Simulation summary

Cu_Al at the metastable Σ5 (310)[001] STGB in θ-CuAl2, 0.91 nm² per antisite atom / RPBE (remark: not checked against measurements) / solute binding energy at the most stable site relative to a substitutional site in bulk CuAl2, negative if bound -0.65 eV